DFT results

Task: estimate the PBE linear response result for Ba3Re2O7 in I4/mmm (transition: Néel).
Answer: Curie-Weiss temperature from linear response -753 K, spin-wave bandwidth (linear response) 343 meV and spin-wave speed c from linear-response exchange parameters 131.8 km s⁻¹